{"compound": "Ga2Al3InN6", "space_group": "P1, no. 1", "method": "HSE", "remark": "doubtful: it includes the strain energy of another functional's geometry", "mixing energy relative to GaAl2N3 and GaIn2N3 in the Cc structure [meV/atom]": 24.54}